1. Si$_{5}$C$_{3}$Ge$_{2}$ (Cm, monoclinic): AM05 electronic DOS in a window of about ±0.4 eV centered on the Fermi energy 0.135 states/eV per atom
2. bct tin (I4/mmm, tetragonal): PBE+D3 (remark: doubtful: the k-mesh, or the interpolation on it, may be too coarse) electronic DOS in a window of about ±0.4 eV centered on the Fermi energy 0.654 states/eV per atom
3. monoclinic Co3NiHfZrSi4 (P2): DFT (PBEsol) electronic DOS in a window of about ±0.4 eV centered on the Fermi energy 0.609 states/eV per atom, ΔH$_{mix}$ relative to Co$_{4}$HfZrSi$_{4}$ (Cmmm) and Ni$_{4}$HfZrSi$_{4}$ (Cmmm) 9.471 meV/atom
4. MoSi2-type Ti$_{2}$Zn (I4/mmm, tetragonal): DFT (PBE) electronic DOS in a window of about ±0.4 eV centered on the Fermi energy 0.919 states/eV per atom
5. PtNiGe (Pmmn, orthorhombic): DFT (r2SCAN) electronic DOS in a window of about ±0.4 eV centered on the Fermi energy 0.443 states/eV per atom
6. TaTi3Si4 (Pmmm), As substituting for Si (site 2 of 2), 12.5% As: SCAN electronic DOS in a window of about ±0.4 eV centered on the Fermi energy 0.505 states/eV per atom
7. W$_{4}$SnMo$_{3}$S$_{16}$ (P$\bar{6}$m2, hexagonal): PBE+D3(BJ) electronic DOS in a window of about ±0.4 eV centered on the Fermi energy 0.235 states/eV per atom, ΔH$_{mix}$ relative to WMoS$_{4}$ (P$\bar{6}$m2) and WSnS$_{4}$ (P$\bar{6}$m2) 94.72 meV/atom
8. HfIr3Co2RhAs4 (Amm2): WC electronic DOS in a window of about ±0.4 eV centered on the Fermi energy 0.617 states/eV per atom